First-principles data

Q: What does HSE give for SrScSb (P4/nmm) (remark: doubtful: it includes the strain energy of another functional's geometry)?
A: The formation energy per atom is -0.9 eV/atom.

Q: What does optB88-vdW give for Mn2Ge2STe3 (R3m) (remark: not the ground state; doubtful: it includes the strain energy of another functional's geometry)?
A: The formation energy per atom is -0.1 eV/atom.

Q: What does BEEF-vdW give for AuZn (#51)?
A: The formation energy per atom is -0.2 eV/atom.
As measured, AuZn (Pm-3m) has a formation enthalpy of -46.1 kJ/mol (298 K).

Q: What does DFT-LDA give for ZrSnO4 (Pc) (remark: doubtful: it includes the strain energy of another functional's geometry)?
A: The formation energy per atom is -3.0 eV/atom.